Calculated properties

[r2SCAN-D4//ωB97X-D3(BJ)] gas-phase ligand exchange Ti(CH3)2Cp2 + AlH3 → TiH(CH3)Cp2 + AlH2(CH3) (remark: not checked against measurements): enthalpy of reaction at 298 K = -34.1 kJ mol⁻¹
[PW6B95-D3(BJ)//ωB97X-D3(BJ)] gas-phase reaction Si(CH3)3(NHSi(CH3)3) + cyclo[NHSiH2NHSiH2] → Si(CH3)3(NHSiH2NHSiH2NHSi(CH3)3), second reactant: a molecular model of a silazane ring of two Si; surface modeled: silicon nitride (remark: not checked against measurements; a structure keeps a stray imaginary mode): enthalpy of reaction at 298 K = -103.9 kJ mol⁻¹
[RPBE//PBE0-D3(BJ)] gas-phase reaction SiH3N(C(CH3)(NCH3))(CH3) → HMe-amd + SiH2, HMe-amd: N,N'-dimethylacetamidine (remark: not checked against measurements): reaction enthalpy at 298 K = 239.8 kJ mol⁻¹
[r2SCAN-D4//ωB97X-D3(BJ)] the gas-phase ligand exchange Ti(N(CH3)2)2Cl2 + AlH3 → TiH(N(CH3)2)Cl2 + AlH2(N(CH3)2) (remark: not checked against measurements): enthalpy of reaction at 298 K = 34.4 kJ mol⁻¹
[RPBE//PBE0-D3(BJ)] gas-phase reaction Co(acac)2 → Co(CH3C(O)CHCO)(acac) + CH3, acac: acetylacetonate (remark: not checked against measurements; a ground state's spin is unsure): reaction enthalpy at 298 K = 245.2 kJ mol⁻¹
[PW6B95-D3(BJ)//ωB97X-D3(BJ)] protolytic elimination of HCl from TiCl4 + HI to form TiCl3I in the gas phase (remark: the same calculation in ωB97M-V missed its lab check on transition metals' reaction enthalpies): enthalpy of reaction at 298 K = 7.7 kJ mol⁻¹
[ωB97M(2)//PBE0-D3(BJ)] gas-phase reaction Co(CO)3(NO) → Co(CO)3 + NO (remark: not checked against measurements; far from the other functionals): reaction enthalpy at 298 K = 322.6 kJ mol⁻¹
[r2SCAN-D4//PBE0-D3(BJ)] the gas-phase reaction CuCp + H2O → Cu(OH) + CpH (remark: not checked against measurements): reaction enthalpy at 298 K = 59.2 kJ mol⁻¹
[r2SCAN-D4//PBE0-D3(BJ)] gas-phase reaction Si(tBu)(NMe2)3 → SiH(NMe2)3 + Me2C=CH2 (remark: not checked against measurements): reaction enthalpy at 298 K = 87.0 kJ mol⁻¹
[PBE0-D3(BJ)] the gas-phase reaction PtCl2(CO)2 → PtCl(CO)2 + Cl (remark: not checked against measurements): reaction enthalpy at 298 K = 323.1 kJ mol⁻¹, entropy change of the reaction at 298 K and 1 bar = 155 J/(mol K)
[ωB97M-V//ωB97X-D3(BJ)] gas-phase reaction SiCl(CH3)3 + Si(OH)(CH3)(OSiH3)2 → Si(CH3)(OSiH3)2(OSi(CH3)3) + HCl, second reactant: a molecular model of a silanol beside a methyl; surface modeled: a low-k organosilicate (remark: not checked against measurements): enthalpy of reaction at 298 K = -21.1 kJ mol⁻¹, Gibbs free energy of reaction at 100 °C and 1 bar = -3.6 kJ mol⁻¹, Gibbs free energy of reaction at 200 °C and 1 bar = 1.6 kJ mol⁻¹, Gibbs free energy of reaction at 300 °C and 1 bar = 7.0 kJ mol⁻¹, Gibbs free energy of reaction at 400 °C and 1 bar = 12.3 kJ mol⁻¹
[ωB97M(2)//PBE0-D3(BJ)] gas-phase reaction Cu(thd)2 + HF → CuF(thd) + Hthd, thd: 2,2,6,6-tetramethyl-3,5-heptanedionato (remark: not checked against measurements): reaction enthalpy at 298 K = 84.3 kJ mol⁻¹
[CCSD(T)//PBE0-D3(BJ)] gas-phase reaction SiBr(CH3)3 → Si(CH3)3 + Br (remark: not checked against measurements): reaction enthalpy at 298 K = 419.8 kJ mol⁻¹
[ωB97M-V//PBE0-D3(BJ)] the gas-phase reaction PH2(NEtMe) → PH + HNEtMe (remark: not checked against measurements): reaction enthalpy at 298 K = 215.9 kJ mol⁻¹, ΔG (298 K, 1 bar) = 170 kJ mol⁻¹, ΔG (500 K, 1 bar) = 138 kJ mol⁻¹, ΔG (700 K, 1 bar) = 107 kJ mol⁻¹
[CCSD(T)//PBE0-D3(BJ)] gas-phase reaction Ta(OMe)5 + SiH4 → TaH(OMe)4 + SiH3(OMe) (remark: not checked against measurements): reaction enthalpy at 298 K = 50.4 kJ mol⁻¹
[PW6B95-D3(BJ)//ωB97X-D3(BJ)] protolytic elimination of HCl from PtCl2(CO)2 + CH3OH to form Pt(CH3O)Cl(CO)2 in the gas phase (remark: the same calculation in ωB97M-V missed its lab check on transition metals' reaction enthalpies): enthalpy of reaction at 298 K = 74.3 kJ mol⁻¹
[ωB97M-V//ωB97X-D3(BJ)] gas-phase reaction Si(CH3)3(N(CH3)2) + Si(OH)(OSiH3)3 → Si(CH3)3(OSi(OSiH3)3) + HN(CH3)2, second reactant: a molecular model of a lone silanol; surface modeled: silica (remark: not checked against measurements): enthalpy of reaction at 298 K = -75.6 kJ mol⁻¹, Gibbs free energy of reaction at 100 °C and 1 bar = -64.3 kJ mol⁻¹, Gibbs free energy of reaction at 200 °C and 1 bar = -60.8 kJ mol⁻¹, Gibbs free energy of reaction at 300 °C and 1 bar = -57.1 kJ mol⁻¹, Gibbs free energy of reaction at 400 °C and 1 bar = -53.3 kJ mol⁻¹
[PW6B95-D3(BJ)//ωB97X-D3(BJ) (ωB97X-V for some structures)] the gas-phase oxygen transfer Ru(C6H6) + N2O → RuO(C6H6) + N2 (remark: the same calculation in ωB97M-V missed its lab check on transition metals' reaction enthalpies): enthalpy of reaction at 298 K = -310.1 kJ mol⁻¹
[ωB97M-V//PBE0-D3(BJ)] gas-phase reaction SiH3(NHtBu) → SiH3(NH2) + Me2C=CH2 (remark: not checked against measurements): reaction enthalpy at 298 K = 63.1 kJ mol⁻¹, ΔG (298 K, 1 bar) = 11 kJ mol⁻¹, ΔG (500 K, 1 bar) = -25 kJ mol⁻¹, ΔG (700 K, 1 bar) = -61 kJ mol⁻¹
[CCSD(T)//ωB97X-D3(BJ)] gas-phase silylation TiCpCl3 + SiH4 → Ti(SiH3)CpCl2 + HCl (remark: not checked against measurements): enthalpy of reaction at 298 K = 134.9 kJ mol⁻¹
[optB88-vdW//PBE0-D3(BJ)] gas-phase reaction CH3C(O)CHO → CH3CO + HCO (remark: not checked against measurements): reaction enthalpy at 298 K = 281.5 kJ mol⁻¹
[r2SCAN-D4//ωB97X-D3(BJ)] the gas-phase ligand exchange TiBr4 + SiH3N(CH3)2 → Ti(N(CH3)2)Br3 + SiH3Br (remark: not checked against measurements): enthalpy of reaction at 298 K = -7.4 kJ mol⁻¹
[ωB97M-V//PBE0-D3(BJ)] the gas-phase reaction SiI2(CH3)2 → C2H6 + SiI2 (remark: not checked against measurements): reaction enthalpy at 298 K = 200.6 kJ mol⁻¹
[PBE0-D3(BJ)//ωB97X-D3(BJ)] gas-phase oxidative-addition pathway from IrCl(CO)2 + H2O to IrH(OH)Cl(CO)2 (remark: the same calculation in ωB97M-V missed its lab check on transition metals' reaction enthalpies): enthalpy of reaction at 298 K = -34.8 kJ mol⁻¹
[PBE0-D3(BJ)//ωB97X-D3(BJ)] gas-phase reaction HfCpCl3 + cyclo[OSiH2OSiH2OSiH2OSiH2] → Hf(OSiH2OSiH2OSiH2OSiH2(cyclo[CHCHCHCHCH]))Cl3, second reactant: a molecular model of a siloxane ring of four Si; surface modeled: silica (remark: not checked against measurements; the new group bends back onto the metal, which a surface may not allow): enthalpy of reaction at 298 K = 51.5 kJ mol⁻¹
[r2SCAN-D4//PBE0-D3(BJ)] gas-phase reaction BiH2Ph → BiH + C6H6 (remark: not checked against measurements; spin-orbit coupling is treated only roughly): reaction enthalpy at 298 K = -28.0 kJ mol⁻¹
[PW6B95-D3(BJ)//ωB97X-D3(BJ)] the gas-phase oxidative addition Rh(C2H4)Cp + CH4 → RhH(C2H4)(CH3)Cp (remark: the same calculation in ωB97M-V missed its lab check on transition metals' reaction enthalpies): enthalpy of reaction at 298 K = -16.9 kJ mol⁻¹
[r2SCAN+rVV10//PBE0-D3(BJ)] gas-phase reaction Al(CH3CH(CH3)O)(N(CH3)2)2 → Al(N(CH3)2)2(CH3CHO) + CH3 (remark: not checked against measurements): reaction enthalpy at 298 K = 320.8 kJ mol⁻¹
[ωB97M-V//PBE0-D3(BJ) in PySCF] gas-phase reaction CH3N(CH3)CH2CHNCH3 → HN(CH3)2 + CH3NCCH2 (remark: not checked against measurements): reaction enthalpy at 298 K = 95.6 kJ mol⁻¹
[CCSD(T)//PBE0-D3(BJ)] gas-phase reaction WCl4 → WCl3 + Cl: reaction enthalpy at 298 K = 357.4 kJ mol⁻¹
[ωB97M-V//PBE0-D3(BJ) in PySCF] gas-phase reaction SiH3OCH(CH2N(CH3)2)(CH3) → CH3N(CH2)CH3 + SiH3OCHCH3 (remark: not checked against measurements): reaction enthalpy at 298 K = 334.5 kJ mol⁻¹
[PBE0-D3(BJ)] gas-phase reaction CH3CH(CH3)NCHCHNH → CH3CHCH2 + NHCHCHNH (remark: not checked against measurements): reaction enthalpy at 298 K = 105.0 kJ mol⁻¹, entropy change of the reaction at 298 K and 1 bar = 170 J/(mol K)